DFT results

Calculations on a C atom (bonded to 3 H and C; one of 2 alike) of intact adsorbed HNEt2 on clean CoSi₂(111) surface with Si–Co–Si trilayer termination (adsorbate coverage of 0.91 per nm²) with RPBE ΔSCF on r2SCAN+rVV10 geometries (remark: not checked against measurements; the hole is probably overscreened in this small cell) yield a core-level C 1s binding-energy shift (relative to C bonded to 3 H and C in gaseous HNEt2, after adding the adsorbate-free surface's work function) of -0.07 eV.